First-principles data

According to DFT-r2SCAN, Mg at the In position in LaPdIn$_{4}$Ga$_{2}$ [P4/mmm, tetragonal] (1 in 16) has an electronic DOS in a window of about ±0.4 eV centered on the Fermi energy of 0.285 states/eV per atom.
According to r2SCAN-L, Nb$_{2}$Pd$_{9}$Sb [P4/mmm, tetragonal] has an electronic DOS in a window of about ±0.4 eV centered on the Fermi energy of 0.704 states/eV per atom.
According to BEEF-vdW, HfZrAg [P4/nmm] has an electronic DOS in a window of about ±0.4 eV centered on the Fermi energy of 0.942 states/eV per atom.
At the OFR2 level, LaSc$_{2}$O$_{4}$ [Fd$\bar{3}$m, cubic] shows an electronic DOS in a window of about ±0.4 eV centered on the Fermi energy of 0.394 states/eV per atom.
At the DFT-r2SCAN level, a neutral Ta vacancy (next to 4 Mo and 10 Ta) in Ta3Mo [P4/nmm] (32-atom cell) shows an electronic DOS in a window of about ±0.4 eV centered on the Fermi energy of 1.072 states/eV per atom.
At the HSE12s level, a neutral Ge-on-Sn antisite (next to 1 Ge and 3 Sn) in ordered Sn$_{0.5}$Ge$_{0.25}$Si$_{0.25}$ [P$\bar{3}$m1, trigonal] (32-atom cell) shows an electronic DOS in a window of about ±0.4 eV centered on the Fermi energy of 0.158 states/eV per atom.
According to DFT-r2SCAN, BaLa$_{2}$Ru$_{6}$Sb$_{6}$ [Fmmm, orthorhombic] has an electronic DOS in a window of about ±0.4 eV centered on the Fermi energy of 0.478 states/eV per atom and an E$_{mix}$ (ref. BaRu$_{2}$Sb$_{2}$ and LaRu$_{2}$Sb$_{2}$, both I4/mmm) of 19.17 meV atom⁻¹.
At the DFT-r2SCAN level, Pb substituting for Sn (site 6 of 8) in Au5Cu3Sn8 [P3m1] (1 in 24) shows an electronic DOS in a window of about ±0.4 eV centered on the Fermi energy of 0.329 states/eV per atom.
At the DFT-r2SCAN level, Ni at the Cu position (site 3 of 4) in Ag$_{2}$Cu$_{4}$Al [R3m, rhombohedral] (25% Ni) shows an electronic DOS in a window of about ±0.4 eV centered on the Fermi energy of 0.448 states/eV per atom and a spin polarization near the Fermi level of -29.53 %.
At the DFT-r2SCAN level, Cr at the Si position (9-fold site) in diplatinum silicide [P31m, trigonal] (1 in 9) shows an electronic DOS in a window of about ±0.4 eV centered on the Fermi energy of 0.313 states/eV per atom, a spin polarization near the Fermi level of 28.69 %, a M$_{tot}$ per cell of 3.142 μ_B and a maximum spin magnetic moment on a single atom of 2.995 μ_B.
At the DFT-HSE06 level, B33 HfPt [Cmcm] shows an electronic DOS in a window of about ±0.4 eV centered on the Fermi energy of 0.394 states/eV per atom.
At the DFT-HSE06 level, Ta5Nb5C2N3 [P3m1] shows an electronic DOS in a window of about ±0.4 eV centered on the Fermi energy of 0.329 states/eV per atom.